Formula & Space group & Theory & Result \\
\hline
ScCuAs2 & I4/mmm & r²SCAN & mean Bader effective charge QB of Sc 1.63 e; mean Bader effective charge QB of Cu 0.10 e; mean Bader effective charge QB of As -0.87 e \\
orthorhombic Sr2MnSnSe5 & Cmc2_1, #36 & r²SCAN+rVV10 & elastic stiffness C11 86.5 GPa; elastic stiffness C12 26.5 GPa; elastic stiffness C13 28.2 GPa; elastic stiffness C22 62.3 GPa; elastic stiffness C23 31.6 GPa; elastic stiffness C33 42.3 GPa \\
tetragonal Zr4TaRu5 & P4/mmm, #123 & r²SCAN & principal component of the electric field gradient at the tantalum site -1.02 ×10²¹ V/m²; EFG asymmetry parameter η at the Ta site 0.00; Ta NQCC (absolute value) 77.9 MHz; position of the highest-frequency peak in the tantalum NQR spectrum 16.7 MHz \\
Ni7InP2 & I4/mmm & r²SCAN & elastic stiffness C11 280 GPa; elastic stiffness C12 153 GPa; elastic stiffness C13 141 GPa; elastic stiffness C33 284 GPa; elastic stiffness C44 81.8 GPa; elastic stiffness C66 67.9 GPa \\
tetragonal AgIn4Ga & I4/mcm, #140 & r²SCAN & ε2 at 3 eV excluding the intraband (Drude) term 6.5; ε2 at 5 eV excluding the intraband (Drude) term 1.5 \\
monoclinic Sr2Cu2S3 & C2/m, #12 & r²SCAN & shortest Cu–S distance 2.28 Å; shortest Sr–S distance 2.92 Å \\
tetragonal SrLa8Co4 & I4/m, #87 & r²SCAN & Co NQCC (absolute value) 24.9 MHz; position of the highest-frequency peak in the cobalt NQR spectrum 5.33 MHz \\
hexagonal Ce2Zn6Ge3 & P-62m, #189 & r²SCAN & ε2 at 3 eV excluding the intraband (Drude) term 22; ε2 at 5 eV excluding the intraband (Drude) term 9.0 \\
rhombohedral YAg(SeO4)2 & R-3, #148 & r²SCAN & me* (∥ ab) 0.48 m0; me* along c 0.56 m0 \\
rhombohedral RbLi6NpO6 & R-3m, #166 & r²SCAN & magnetic moment on the neptunium atom 1.85 μB; magnetic moment on the oxygen atom -0.03 μB \\
hexagonal W4Mn3 & P6/mmm, #191 & r²SCAN & real part of the dielectric function at 633 nm -0.78; imaginary part of the dielectric function at 633 nm 30 \\
orthorhombic Ba3Pd9Sn2 & Immm, #71 & r²SCAN & ε2 at 3 eV excluding the intraband (Drude) term 10; ε2 at 5 eV excluding the intraband (Drude) term 4.6 \\